Compound  Method  Remark  n-type Schottky barrier height [eV]  p-type Schottky barrier height [eV]
monolayer PtSe2 on Re(10-10)  r2SCAN+rVV10 with HSE06 band edges  the sheet didn't stay whole; this method failed a lab check: a barrier's change between two contacts, against spectra  1.89  -0.144